Computed values

optB88-vdW//rev-vdW-DF2 run on reaction Ru(C6H6)(tmm)(g) + 2 (CH3)3CNH2(g) → Ru(s) + 8 C2H4(g) + 2 HCN(g), tmm: trimethylenemethane (remark: this method missed its lab check, putting depositions too far uphill) finished: electronic reaction energy = 7.31 eV, reaction free energy with each gas at 1 bar (200 °C) = 0.98 eV, reaction free energy with each gas at 1 bar (300 °C) = -0.19 eV, reaction free energy with each gas at 1 bar (400 °C) = -1.35 eV
optB88-vdW//rev-vdW-DF2 run on reaction 2 Ru(C6H6)(chd)(g) + 3 SiH4(g) → Ru2Si3(s) + 2 C6H6(g) + 6 C2H2(g) + 8 H2(g), chd: 1,3-cyclohexadiene (remark: this method missed its lab check, putting depositions too far uphill) finished: electronic reaction energy = 8.56 eV, reaction free energy with each gas at 1 bar (200 °C) = -0.06 eV, reaction free energy with each gas at 1 bar (300 °C) = -1.62 eV, reaction free energy with each gas at 1 bar (400 °C) = -3.20 eV
optB88-vdW//rev-vdW-DF2 run on reaction Rh(CH2CHCH2)(CO)2(g) + 3/2 HCOOH(g) → Rh(s) + 3/2 CO2(g) + 3/2 C2H2(g) + 2 CO(g) + 5/2 H2(g) (remark: this method missed its lab check, putting depositions too far uphill) finished: electronic reaction energy = 4.42 eV, reaction free energy with each gas at 1 bar (200 °C) = 0.64 eV, reaction free energy with each gas at 1 bar (300 °C) = 0.00 eV, reaction free energy with each gas at 1 bar (400 °C) = -0.65 eV
rev-vdW-DF2 run on gas-to-solid reaction forming one PtSi(s) from Pt(PF3)4(g) and 1/2 Si2H6(g), with 4 PF3(g) and 3/2 H2(g) as by-products (remark: this method missed its lab check, putting depositions too far uphill) finished: electronic reaction energy = 0.10 eV, reaction free energy with each gas at 1 bar (200 °C) = -2.94 eV, reaction free energy with each gas at 1 bar (300 °C) = -3.51 eV, reaction free energy with each gas at 1 bar (400 °C) = -4.07 eV
r²SCAN+rVV10//rev-vdW-DF2 run on reaction Mo((CH3)3CN)2(N(CH3)2)2(g) + 2/3 Si3H8(g) → MoSi2(s) + (CH3)3CNH2(g) + CH3C(CH2)CH3(g) + 2 CH3NCH2(g) + 19/6 H2(g) + 1/2 N2(g) (remark: this method missed its lab check, putting depositions too far uphill) finished: electronic reaction energy = 0.64 eV, reaction free energy with each gas at 1 bar (200 °C) = -3.55 eV, reaction free energy with each gas at 1 bar (300 °C) = -4.33 eV, reaction free energy with each gas at 1 bar (400 °C) = -5.10 eV
rev-vdW-DF2 run on reaction Cu(dmap)2(g) + 2 Al(C2H5)3(g) → CuAl2(s) + Hdmap(g) + CH3N(CH3)CH2C(CH3)O(g) + 6 C2H4(g) + 3 H2(g), Hdmap: 1-dimethylamino-2-propanol, dmap: 1-dimethylamino-2-propoxide (remark: this method missed its lab check, putting depositions too far uphill) finished: electronic reaction energy = 4.22 eV, reaction free energy with each gas at 1 bar (200 °C) = -1.99 eV, reaction free energy with each gas at 1 bar (300 °C) = -3.09 eV, reaction free energy with each gas at 1 bar (400 °C) = -4.19 eV
rev-vdW-DF2 run on reaction 1/2 Ru(s) + N2O(g) → 1/2 RuO2(s) + N2(g) (remark: not checked against measurements) finished: electronic reaction energy = -2.04 eV, reaction free energy with each gas at 1 bar (200 °C) = -1.99 eV, reaction free energy with each gas at 1 bar (300 °C) = -1.97 eV, reaction free energy with each gas at 1 bar (400 °C) = -1.95 eV
optB88-vdW//rev-vdW-DF2 run on reaction 3 MoCl5(g) + SiCl4(g) + 19/2 H2(g) → Mo3Si(s) + 19 HCl(g) (remark: this method missed its lab check, putting depositions too far uphill) finished: electronic reaction energy = 5.14 eV, reaction free energy with each gas at 1 bar (200 °C) = 1.34 eV, reaction free energy with each gas at 1 bar (300 °C) = 0.55 eV, reaction free energy with each gas at 1 bar (400 °C) = -0.24 eV
RPBE//rev-vdW-DF2 run on reaction Mo((CH3)3CN)2Cl2(g) + 2 SiH(CH3)3(g) → Mo(s) + 2 SiCl(CH3)3(g) + 2 CH3C(CH2)CH3(g) + 2 H2(g) + N2(g) (remark: this method missed its lab check, putting depositions too far uphill) finished: electronic reaction energy = 0.34 eV, reaction free energy with each gas at 1 bar (200 °C) = -2.79 eV, reaction free energy with each gas at 1 bar (300 °C) = -3.35 eV, reaction free energy with each gas at 1 bar (400 °C) = -3.91 eV
r²SCAN+rVV10//rev-vdW-DF2 run on 1:1 reaction of gaseous Ni(CO)4 and Si2H6 yielding solid NiSi2 plus 4 CO and 3 H2 in the gas phase (remark: this method missed its lab check, putting depositions too far uphill) finished: electronic reaction energy = 1.41 eV, reaction free energy with each gas at 1 bar (200 °C) = -1.74 eV, reaction free energy with each gas at 1 bar (300 °C) = -2.34 eV, reaction free energy with each gas at 1 bar (400 °C) = -2.93 eV
optB88-vdW//rev-vdW-DF2 run on reaction Ta((CH3)3CN)(N(CH3)2)3(g) + 2 SiH2I2(g) → TaSi2(s) + CH3C(CH2)CH3(g) + 2 CH3NCH2(g) + 2 HCN(g) + 7/2 H2(g) + 4 HI(g) (remark: this method missed its lab check, putting depositions too far uphill) finished: electronic reaction energy = 9.54 eV, reaction free energy with each gas at 1 bar (200 °C) = 2.04 eV, reaction free energy with each gas at 1 bar (300 °C) = 0.74 eV, reaction free energy with each gas at 1 bar (400 °C) = -0.57 eV
rev-vdW-DF2 run on reaction 1/4 TiSi2(s) + SiH3Cl(g) → 3/2 Si(s) + 1/4 TiCl4(g) + 3/2 H2(g) (remark: this method missed its lab check, putting depositions too far uphill) finished: electronic reaction energy = -0.28 eV, reaction free energy with each gas at 1 bar (200 °C) = -0.62 eV, reaction free energy with each gas at 1 bar (300 °C) = -0.68 eV, reaction free energy with each gas at 1 bar (400 °C) = -0.75 eV
rev-vdW-DF2 run on reaction 7 AlH3(N(CH3)3)(g) + TiBr4(g) → Al3Ti(s) + 4 AlH2Br(g) + 7 N(CH3)3(g) + 13/2 H2(g) (remark: this method missed its lab check, putting depositions too far uphill) finished: electronic reaction energy = 2.73 eV, reaction free energy with each gas at 1 bar (200 °C) = -3.81 eV, reaction free energy with each gas at 1 bar (300 °C) = -5.04 eV, reaction free energy with each gas at 1 bar (400 °C) = -6.28 eV
optB88-vdW//rev-vdW-DF2 run on reaction Ir(acac)3(g) + 5/8 chd(g) → Ir(s) + 9/8 C6H6(g) + 29/8 CH3CHO(g) + 19/8 CH2CO(g), acac: acetylacetonate, chd: 1,3-cyclohexadiene (remark: this method missed its lab check, putting depositions too far uphill) finished: electronic reaction energy = 4.32 eV, reaction free energy with each gas at 1 bar (200 °C) = -0.88 eV, reaction free energy with each gas at 1 bar (300 °C) = -1.84 eV, reaction free energy with each gas at 1 bar (400 °C) = -2.79 eV
RPBE//rev-vdW-DF2 run on reaction 14/3 RhAl(s) + [RhCl(PF3)2]2(g) → 2/3 AlCl3(s) + 4 AlF3(s) + 28/9 Rh2P(s) + 4/9 RhP2(s) (remark: this method missed its lab check, putting depositions too far uphill) finished: electronic reaction energy = -14.95 eV, reaction free energy with each gas at 1 bar (200 °C) = -13.13 eV, reaction free energy with each gas at 1 bar (300 °C) = -12.75 eV, reaction free energy with each gas at 1 bar (400 °C) = -12.37 eV
r²SCAN+rVV10//rev-vdW-DF2 run on reaction 2 RhH(PF3)4(g) + 9 Al(CH3)3(g) + 7/2 H2(g) → Rh2Al9(s) + 8 PF3(g) + 18 CH3(g) + 9 CH4(g) (remark: this method missed its lab check, putting depositions too far uphill) finished: electronic reaction energy = 22.60 eV, reaction free energy with each gas at 1 bar (200 °C) = 8.84 eV, reaction free energy with each gas at 1 bar (300 °C) = 6.24 eV, reaction free energy with each gas at 1 bar (400 °C) = 3.71 eV
optB88-vdW//rev-vdW-DF2 run on reaction Ru(acac)2(CO)2(g) + SiH3CH3(g) → RuSi(s) + 7/5 CH2CCCCH2(g) + 6 CO(g) + 36/5 H2(g), acac: acetylacetonate (remark: this method missed its lab check, putting depositions too far uphill) finished: electronic reaction energy = 13.25 eV, reaction free energy with each gas at 1 bar (200 °C) = 2.94 eV, reaction free energy with each gas at 1 bar (300 °C) = 1.16 eV, reaction free energy with each gas at 1 bar (400 °C) = -0.62 eV
r²SCAN+rVV10//rev-vdW-DF2 run on reaction 32 Mo(s) + Mo(acac)3(g) → 15 Mo2C(s) + 3 MoO2(s) + 21/2 H2(g), acac: acetylacetonate (remark: this method missed its lab check, putting depositions too far uphill) finished: electronic reaction energy = -10.94 eV, reaction free energy with each gas at 1 bar (200 °C) = -18.20 eV, reaction free energy with each gas at 1 bar (300 °C) = -19.13 eV, reaction free energy with each gas at 1 bar (400 °C) = -20.11 eV
r²SCAN+rVV10//rev-vdW-DF2 run on reaction Ir(acac)(CO)2(g) + Al(CH3)3(g) → IrAl(s) + CH3C(O)CHCCH2(g) + 2/3 CH3CCH(g) + 3 CO(g) + 11/3 H2(g), acac: acetylacetonate (remark: this method missed its lab check, putting depositions too far uphill) finished: electronic reaction energy = 5.64 eV, reaction free energy with each gas at 1 bar (200 °C) = 0.80 eV, reaction free energy with each gas at 1 bar (300 °C) = -0.03 eV, reaction free energy with each gas at 1 bar (400 °C) = -0.85 eV
rev-vdW-DF2 run on the reaction Co(Me-amd)2(g) + 2 SiH3N(CH3)2(g) → CoSi2(s) + 2 CH3NC(CH3)NCH2(g) + 2 CH3NCH2(g) + 5 H2(g), Me-amd: N,N'-dimethylacetamidinate (remark: this method missed its lab check, putting depositions too far uphill) finished: electronic reaction energy = 2.81 eV, reaction free energy with each gas at 1 bar (200 °C) = -1.46 eV, reaction free energy with each gas at 1 bar (300 °C) = -2.19 eV, reaction free energy with each gas at 1 bar (400 °C) = -2.92 eV
rev-vdW-DF2 run on the reaction 3 Rh(acac)3(g) + 4 SiH4(g) → Rh3Si4(s) + 9 CH3CCH(g) + 63/8 CH2CO(g) + 9/4 CO2(g) + 8 H2(g) + 45/8 H2O(g), acac: acetylacetonate (remark: this method missed its lab check, putting depositions too far uphill) finished: electronic reaction energy = 22.58 eV, reaction free energy with each gas at 1 bar (200 °C) = 0.66 eV, reaction free energy with each gas at 1 bar (300 °C) = -3.41 eV, reaction free energy with each gas at 1 bar (400 °C) = -7.47 eV
rev-vdW-DF2 run on decomposition of W(CO)6(g) into W(s) and 6 CO(g) (remark: this method missed its lab check, putting depositions too far uphill) finished: electronic reaction energy = 4.96 eV, reaction free energy with each gas at 1 bar (200 °C) = 1.20 eV, reaction free energy with each gas at 1 bar (300 °C) = 0.48 eV, reaction free energy with each gas at 1 bar (400 °C) = -0.22 eV
rev-vdW-DF2 run on reaction 1/2 [RhCl(PF3)2]2(g) + 3/2 [Al(CH3)2Cl]2(g) + 2 H2(g) → RhAl(s) + 2 Al(CH3)Cl2(g) + 2 PF3(g) + 4 CH4(g) (remark: this method missed its lab check, putting depositions too far uphill) finished: electronic reaction energy = -2.66 eV, reaction free energy with each gas at 1 bar (200 °C) = -5.32 eV, reaction free energy with each gas at 1 bar (300 °C) = -5.89 eV, reaction free energy with each gas at 1 bar (400 °C) = -6.43 eV
optB88-vdW//rev-vdW-DF2 run on the reaction Sc(acac)3(g) + 3 [AlH(CH3)2]2(g) → Al3Sc(s) + 3 Al(acac)(CH3)2(g) + 6 CH4(g), acac: acetylacetonate (remark: this method missed its lab check, putting depositions too far uphill) finished: electronic reaction energy = -3.40 eV, reaction free energy with each gas at 1 bar (200 °C) = -5.61 eV, reaction free energy with each gas at 1 bar (300 °C) = -6.14 eV, reaction free energy with each gas at 1 bar (400 °C) = -6.64 eV